Computed values

Compound & System & Method & Remark & Substitutional energy [eV] \\
\hline
Cu3Au-type Ni$_3$Mn & substitutional Sn on the Ni site (SnNi), on 1 of 24 sublattice sites & GAM & doubtful: it includes the strain energy of another functional's geometry & -0.77 \\